Compound	Space group	Case	Functional	Result
tetragonal SnPbTi₂O₆	#99	-	MACE-MPA-0+D3(BJ) (machine-learned potential)	elastic constant C44 11.51 GPa; Poisson's ratio (Hill average) 0.306; longitudinal speed of sound in a polycrystal 3.951 km/s; transverse speed of sound in a polycrystal 2.091 km/s; elastic Debye temperature 290.0 K
cubic TiIrCoAl	#216	P = 4 GPa	WC	magnetic moment 0.25 μB per atom